DFT results

Q: What does r²SCAN give for tetragonal Mg-Ag-Sn compound Mg5Ag4Sn (space group #123)?
A: The absorption of a small sphere in water (400 to 700 nm) is 12 μm²/μm³ and the absorption of a small sphere in water (700 to 1350 nm) is 1.8 μm²/μm³.

Q: What does r²SCAN give for monoclinic Sc3CS2 (space group #12)?
A: The absorption of a small sphere in water (400 to 700 nm) is 9.4 μm²/μm³ and the absorption of a small sphere in water (700 to 1350 nm) is 18 μm²/μm³.

Task: estimate the r²SCAN result for Sr2MgRh4Sb3 (space group P-4m2).
Answer: absorption of a small sphere in water (400 to 700 nm) 25 μm²/μm³ and absorption of a small sphere in water (700 to 1350 nm) 6.6 μm²/μm³

Q: What does r²SCAN give for tetragonal Zr-V-Al compound Zr2VAl (space group #123)?
A: The absorption of a small sphere in water (400 to 700 nm) is 9.7 μm²/μm³ and the absorption of a small sphere in water (700 to 1350 nm) is 4.2 μm²/μm³.

Task: estimate the r2SCAN+rVV10 result for tetragonal strontium bismuth phosphide Sr4BiP2 (space group #122).
Answer: absorption of a small sphere in water (400 to 700 nm) 5.2 μm²/μm³ and absorption of a small sphere in water (700 to 1350 nm) 12 μm²/μm³

Q: What does r²SCAN give for orthorhombic In-Ga-Al compound In3Ga8Al3 (space group #71)?
A: The absorption of a small sphere in water (400 to 700 nm) is 3.6 μm²/μm³ and the absorption of a small sphere in water (700 to 1350 nm) is 1.1 μm²/μm³.

Q: What does r²SCAN give for trigonal tantalum tungsten carbide TaWC (space group #156)?
A: The absorption of a small sphere in water (400 to 700 nm) is 13 μm²/μm³ and the absorption of a small sphere in water (700 to 1350 nm) is 4.6 μm²/μm³.

Task: estimate the r²SCAN result for monoclinic barium indium germanide Ba2InGe3 (space group #8).
Answer: absorption of a small sphere in water (400 to 700 nm) 11 μm²/μm³ and absorption of a small sphere in water (700 to 1350 nm) 6.3 μm²/μm³

Q: What does r²SCAN give for trigonal lanthanum scandium nickel silicide LaScNi2Si2 (space group #164)?
A: The absorption of a small sphere in water (400 to 700 nm) is 15 μm²/μm³ and the absorption of a small sphere in water (700 to 1350 nm) is 7.3 μm²/μm³.

Q: What does r²SCAN give for HfPdPtAl (space group F-43m)?
A: The absorption of a small sphere in water (400 to 700 nm) is 23 μm²/μm³ and the absorption of a small sphere in water (700 to 1350 nm) is 5.8 μm²/μm³.

Task: estimate the r²SCAN result for Sr2Ag4Ga3Al (space group P-4m2).
Answer: absorption of a small sphere in water (400 to 700 nm) 31 μm²/μm³ and absorption of a small sphere in water (700 to 1350 nm) 4.2 μm²/μm³

Q: What does r²SCAN give for orthorhombic Hf-Zr-In compound Hf2Zr3In3 (space group #71)?
A: The absorption of a small sphere in water (400 to 700 nm) is 15 μm²/μm³ and the absorption of a small sphere in water (700 to 1350 nm) is 4.8 μm²/μm³.